Simulation summary

Crystal	Symmetry	System	Method	Remark	Result	measured
W2MoSi6	No. 21	-	DFT (PBEsol)	-	bulk modulus B0 230 GPa	-
TiPt3Si3Ge	Pm	-	PET-MAD-S 1.6 (machine-learned potential)	-	bulk modulus B0 146 GPa	-
ordered W0.5Mo0.5	No. 65	(010) plane strained biaxially by +1.5%	DFT (PBE)	-	computed energy band gap 0.00 eV	-
ordered Cd0.5Hg0.5Te	No. 187	initialized in the P-6m2 phase	DFT (r2SCAN)	doubtful	DOS within ~0.2 eV of EF 0.127 states/eV per atom	-
Ga5AlP4As2	Cm	-4.5% biaxial strain in the (100) plane	PET-OMat-S+D3(BJ) (machine-learned potential)	-	strain energy per atom 36.41 meV atom⁻¹; half-trace of the in-plane stress tensor (compression negative) -6.519 GPa	-
WNbMo2	Imm2	-	PET-OMat-S (machine-learned potential)	-	average volume per atom 16.4 A^3/atom	-
ordered Mg0.5Cd0.5S	No. 160	-	WC	without LO-TO splitting	highest Γ-point phonon frequency 333 cm-1	-
1T-NbSe2	No. 164	-	DFT (PBE)	doubtful: it includes the strain energy of another functional's geometry	E_f -0.83 eV per atom	-
InBSb2	No. 115	(001) plane strained biaxially by -2%	DFT (PBE)	-	DOS within ~0.2 eV of EF 0.174 states/eV per atom; strain energy per atom 6.345 meV atom⁻¹; half-trace of the in-plane stress tensor (compression negative) -1.937 GPa	-
CuGaS2	No. 166	-	DFT (LDA)	-	Debye temperature derived from elastic moduli 410.8 K	CuGaS2 (I-42d): Debye temperature 356 K (single crystal)
alpha-Na2IrO3	-	-	DFT (PBE)	-	average volume per atom 11.7 A^3/atom	-
ZrTe2	-	two-dimensional structure, uniaxially strained by +0.5% along a shortest lattice vector	DFT (PBE)	-	WF 4.81 eV	-